Crystal & Space group & System & Functional & Remark & Result \\
\hline
orthorhombic GaFeZnO4 & Imma & temperature: 300 & Boltzmann equation in r2SCAN+U & - & average phonon linewidth-to-frequency ratio at 300 K from the Boltzmann transport equation with r2SCAN+U 1.73 %; coherence fraction κC/κL at 300 K (r2SCAN+U, BTE) 2.28 % \\
hexagonal zirconium mononitride & P6_3/mmc & - & r2SCAN+rVV10 & - & minimum principal-axis plasma energy ħω_p,min 1.86 eV; middle principal plasma frequency normalised by the highest 0.59; solar absorptivity of a planar surface 40 %; light transmittance τv of a layer of thickness 10 nm under daylight illumination 30 %; −ε1/ε2 at 633 nm 0.62; reflectivity R(λ = 633 nm) 71 % \\
tetragonal KCs2SbF6 & I4/m & - & rev-vdW-DF2 & - & crystallographic density Dx 4.19 g/cm³; decomposition energy ΔEd (compound minus competing phases) 24 meV per atom \\
hexagonal Re4NbN3 & P-6m2 & (0001) face & r2SCAN meta-GGA & - & WF 5.72 eV \\
trigonal In3ScS6 & P-31c & - & a learned potential, quasi-harmonic to first order, on a structure that the potential relaxed and DFT didn't & - & mean linear thermal expansivity at 300 K calculated with a machine-learned force field (MLFF) 10.8 10⁻⁶/K; average coefficient of linear thermal expansion between 300 and 1000 K from a machine-learned interatomic potential 11.5 10⁻⁶/K; MLIP-predicted mode-averaged Gruneisen parameter at T = 300 K 0.33; thermal pressure coefficient at 300 K from a machine-learning potential 0.40 MPa/K; axial thermal expansivity along a at T = 300 K using a machine-learned force field 15.3 10⁻⁶/K; coefficient of thermal expansion in the b direction at 300 K calculated with a machine learning interatomic potential 15.3 10⁻⁶/K \\
cubic La4Se3S & Pm-3m & - & r2SCAN+rVV10 & - & middle principal plasma frequency normalised by the highest 1; solar absorptivity of a planar surface 41 %; light transmittance τv of a layer of thickness 10 nm under daylight illumination 71 %; −ε1/ε2 at 633 nm 0.76; reflectivity R(λ = 633 nm) 44 %; reflectance contrast between polarisations at 633 nm 0 points \\
rhombohedral Al4NiNdGe2 & R-3m & - & r2SCAN meta-GGA & 4f moments left out & magnetic moment per atom 0.00 μ_B/atom \\
Si3C4P & P-43m & - & GGA-PBEsol & - & compression modulus 228 GPa \\